First-principles data

TiSi₃O₈ [No. 71] / DFT-r2SCAN / elastic Debye temperature 1058 K
GaIn₃PAs₃ [No. 8], (010) surface plane, 6.3 Å slab / HSEsol / calculated smallest direct gap 1.320 eV
MoReV₂S₈ [No. 25], neutral antisite Mo on the vanadium sublattice (Mo_V) (site 1 of 2), 24-atom cell, chemical potentials of the pure elements / vdW-DF-cx (remark: doubtful: it includes the strain energy of another functional's geometry) / formation energy -0.05 eV
CdS [No. 160], P substituting for S (P_S) (site 3 of 3), 1 out of 12 / DFT-r2SCAN / substitution energy 2.59 eV